crystal, case, method, remark, shortest S–O bond [Å], longest S-O bond distance [Å], S–C bond length [Å], hydrogen-bond distance to the H of the donor N–H group [Å], vertical offset Δz from the highest non-H atom of the pre-adsorption surface [Å]
"amorphous Si2N2O terminated with 1.7 NH2, 3.4 OH and 3.4 NH per nm²", "S atom (in CH3O3S, which has no bond to the surface; bonded to 3 O and C; accepting an H bond from N) of reacted MeSO3H (split into CH3O3S (with no bond to the surface) and H (on N)), coverage 0.85 × 10¹⁴ cm⁻²", r2SCAN+rVV10, "one small patch, and a learned potential made the glass; the surface is metastable, as it has a lower form; other products may be lower", 1.45, 1.48, 1.77, 2.65, 0.9